Calculated properties

Compound  Space group  System  Method  Remark  W$_{sep}$(with W) − W$_{sep}$(pure) per W atom for rigid cleavage [eV]  Critical stress σ$_{c}$ for rigid cleavage, estimated at the r²SCAN peak-stress opening [GPa]  Relative change in peak traction compared with the pure crystal, estimated at the r2SCAN peak opening [%]
Mo  Im-3m  decohesion at a (100) layer of tungsten atoms substituting for molybdenum, 2.52 W per nm² or 1 per 4 primitive cells of the plane, neutral cell, cut between atomic planes 1.58 Å apart  PBEsol on rescaled r2SCAN geometries  not checked against measurements; may be of another magnetic state  0.45  43.4  2.8